First-principles data

CHf₄N (Imma, No. 74) | r2SCAN (remark: 79% if the elements aren't told apart) | Wulff area fraction of the main facet family: 53 %
Sc3AsS2 (Immm) | r2SCAN+rVV10 (remark: 100% if the elements aren't told apart) | Wulff area fraction of the main facet family: 67 %
SbSeTb₂ (Pmmn, No. 59) | r2SCAN+rVV10 (remark: 100% if the elements aren't told apart) | Wulff area fraction of the main facet family: 66 %
Ag₃Cd₃Y₂ (R3m, No. 160) | r2SCAN+rVV10 (remark: 49% if the elements aren't told apart) | Wulff area fraction of the main facet family: 27 %
Hf₄N₅Sc (I4/m, No. 87) | r2SCAN (remark: 100% if the elements aren't told apart) | Wulff area fraction of the main facet family: 67 %
Se₃Tb₄Zn (I4/mmm, No. 139) | r2SCAN (remark: 100% if the elements aren't told apart) | Wulff area fraction of the main facet family: 67 %
Ni6O7 (P-1), face: (-1 2 1) | r2SCAN | Wulff area fraction of the main facet family: 36 % | degree of flatness of the equilibrium particle shape: 1.11 | sphericity of the equilibrium crystal shape: 0.82
Sc3CO2 (Immm) | r2SCAN (remark: 83% if the elements aren't told apart) | Wulff area fraction of the main facet family: 50 %
Mo₂Nb₂W₃ (R-3m, No. 166) | r2SCAN (remark: 56% if the elements aren't told apart) | Wulff area fraction of the main facet family: 28 %
TiNi3Al2 (P-3m1) | r2SCAN (remark: 95% if the elements aren't told apart) | Wulff area fraction of the main facet family: 48.6 %
Co₆Fe (C2/m, No. 12) | r2SCAN (remark: 74% if the elements aren't told apart) | Wulff area fraction of the main facet family: 26.2 %
ScZr4N5 (I4/m) | r2SCAN (remark: 100% if the elements aren't told apart) | Wulff area fraction of the main facet family: 67 %
Cd₃HgSe₄ (P-4m2, No. 115) | PBEsol (remark: 63% if the elements aren't told apart) | Wulff area fraction of the main facet family: 38 %
As₃SeTb₄ (I4/mmm, No. 139) | r2SCAN+rVV10 (remark: 100% if the elements aren't told apart) | Wulff area fraction of the main facet family: 67 %
Co₆FeMn (Amm2, No. 38) | r2SCAN (remark: 58% if the elements aren't told apart) | Wulff area fraction of the main facet family: 37 %
Ag₂SSe₃SnZn (Cm, No. 8) | r2SCAN+rVV10 | Wulff area fraction of the main facet family: 17 %